Computed values

compound  theory  remark  result
the gas-phase reaction SiH3Me → SiH2 + CH4  transition-state theory on ωB97M-V//PBE0-D3(BJ)  not checked against measurements  log10 of the high-pressure-limit rate constant in s⁻¹ at 200 °C -19.5; log10 of the high-pressure-limit rate constant in s⁻¹ at 300 °C -13.6; log10 of the high-pressure-limit rate constant in s⁻¹ at 400 °C -9.5
the gas-phase dissociative ionization e⁻ + HfOF2 → HfF2 + O⁺ + 2 e⁻  ωB97M-V//ωB97X-D3(BJ)  not checked against measurements; the spin-orbit correction may lower a closed shell slightly too much  thermochemical reaction threshold ΔE(0 K) 20.51 eV